First-principles data

Calculations on La-for-Hf substitution at the (010)-plane 180° ferroelectric domain wall in o-phase (Pca2_1) Hf0.5Zr0.5O2 (tetragonal pattern retained, polar layers in registry, alternating cation planes along c, -1% biaxial strain perpendicular to the polar axis, charge state -1, defect at fractional (0, 0, 0) of the non-polar parent, 53 Å² of wall area per defect, wall motion with oxygen remaining inside its cation tetrahedron) with PBEsol on r²SCAN+rVV10 geometries (remark: not checked against measurements) yield a barrier to domain-wall motion in the defect-free reference, same wall area of 0.080 eV.